First-principles data

compound	symmetry	system	theory	remark	result
W diffusion along the (21-31) twin boundary in hcp Ru	-	-	RPBE	the same calculation in r2SCAN missed its lab check	segregation energy from the Ru lattice interior, most stable bulk site as reference (negative = stable segregation) -0.20 eV
N(ads) on Ir(111) precovered with C5H5 at 1.9 groups/nm²	-	1.61 nm² cell	RPBE//rev-vdW-DF2	the same calculation in rev-vdW-DF2 missed its lab check on clean surfaces; the layer has a lower arrangement that the search missed	ΔE_form (ref. NH3(g) and H2(g)) 0.97 eV
adsorbate-free Mo(110)	-	F atom (bonded to 3 Mo of the surface; one of 4 alike) of reacted SF4 (split into S (on Mo) and 4 × F (on Mo)), coverage 0.89 per nm²	r2SCAN ΔSCF on r2SCAN+rVV10 geometries	its lab check passed, but had no case like this; other products may be lower	F 1s core-level binding energy relative to EF (calibrated against one experimental peak) 684.71 eV
aqueous H3PO4 etching of the Hf–O bond of Hf(OH)3-OY(OH)2(H2O) (cluster model of doped/mixed HfO2)	-	3 further explicit waters, etchant at 1 mol/L, a path on which the metal first binds the new group	ωB97M-V/C-PCM//B3LYP-D4	this method missed its lab check; the change with temperature is unreliable; the metal has fewer neighbors than in many solids, so may react far more easily than its film; the metal may hold too few waters; ωB97M-V's barriers on metals are below measured ones; forms with a further bridge, which can be much lower, were left out	decadic logarithm of the Eyring–Polanyi rate per bond in s⁻¹ at 80 °C with etchant at 1 mol dm⁻³ 4.1; decadic logarithm of the Eyring–Polanyi rate per bond in s⁻¹ at 160 °C with etchant at 1 mol dm⁻³ 5.6
4H-SiC	P63mc	(Al_Si–As_Si) defect complex, 4H polytype, charge 0, on the Si site with 4 C at 1.89 to 1.90 Å and the Si site with 4 C at 1.88 to 1.89 Å, atom: As with 4 C at 1.89 to 1.93 Å, part of the defect	HSE06 ΔSCF on r2SCAN geometries	such values missed their lab check	As 3d core-level binding energy shift relative to substitutional As on the Si site in charge state +1 -0.48 eV
m-ZrO2	-	(Al_Zr–H_i) defect complex, charge -1, spin 1/2, about C1 symmetry, nucleus: Zr with 7 O at 2.03 to 2.31 Å, 3.92 Å from the atom with the most spin	r2SCAN on HSE06 geometries	this charge is never the stable one	N↑ − N↓ in the atom's Voronoi cell 0.036 electrons
inward diffusion of O at the Ru/Si-terminated CsCl-type RuSi(110) surface	-	the most weakly bound atom of an adsorbed layer of 9.6 O atoms/nm² (7 per cell), with the others left on the surface, from its most stable site on the surface to that up to 2.15 Å deep	r2SCAN+rVV10 on rescaled rev-vdW-DF2 geometries	not checked against measurements; the layer reconstructs the surface, and other reconstructions may be lower; metastable, as a structure with another adatom moved lies lower; a whole plane shifted sideways, so it may depend on the slab's size; the saddle leads to a state with another adatom moved; not the effective barrier, as the route passes a lower minimum that would trap the atom	saddle-point energy relative to the initial site, ZPE not included 1.30 eV
WO3	P21/c	Cd_W defect	r2SCAN with HSE06 band edges	the host's gap is unsure; the carriers probably lie mostly on the host's atoms	trap level Et − Ev (3+/2+) 0.84 eV; trap depth Ec − Et (3+/2+) 2.27 eV; trap level Et − Ev (0/4-) 1.60 eV; trap depth Ec − Et (0/4-) 1.51 eV
a free-standing (111) film of 6 cation layers cut from polar orthorhombic (Pca21) ZrO2	-	polar axis c, with 1 × (OH⁻ added on the positive face and H⁺ added on the negative face), doped with 1 Ti for Zr per 46 Å² cell, dopants in the outermost cation layer at the polarization's negative face	LDA on r2SCAN+rVV10 geometries	not checked against measurements	dopant formation energy with rutile TiO2 as source and monoclinic ZrO2 as sink 0.229 eV per Ti
fluorinated rutile SnO2(110) slab with a terminal F density of 4.7 nm⁻² and a bridging F density of 4.7 nm⁻²	-	etch step *SnF2 + HCl(g) → *SnF2-Cl + H (on 1 O) (HCl splitting its H-Cl bond), at a site with one Sn that starts bonded to O at 2.02, O at 2.02, O at 2.03, O at 2.03, F at 2.08 and F at 2.08 Å, 1.29 nm² cell	r2SCAN+rVV10	not checked against measurements; may be too low, as electrons may enter the slab's coarsely sampled conduction band; sensitive to the slab's thickness	pre-reaction adsorption energy (negative = favorable) -0.34 eV
the reactant complex of the gas-phase abstraction Al(CH3)2Cl + GeH3 → Al(CH3)2 + GeH3Cl	-	doublet	ωB97X-D3(BJ)	-	entropy change from the isolated reactants at 298 K and 1 bar -133.4 J/(mol K); Al···Ge separation in the additional bonding contact between the reactants 2.77 Å; Al–Ge Mayer BO (additional inter-reactant bond) 0.35; net Hirshfeld charge on the first reactant moiety -0.17 e; summed atomic spin populations Σρ_spin of the reactant 1 fragment 0.32
perovskite-type BaTiO3/BaZrO3 superlattice with (001) interfaces	-	3 and 1 cation planes in turn, stress-free, space group Pmc21, pseudocubic axes a ≤ b	PBEsol on r2SCAN+rVV10 geometries	not checked against measurements	average barium Born charge along a 2.81 e; average Ba Born charge Z* parallel to b 2.81 e; average dynamical effective charge of barium in the c direction 2.73 e; average titanium Born charge along a 5.37 e; average Ti Born charge Z* parallel to b 5.37 e; average dynamical effective charge of titanium in the c direction 6.36 e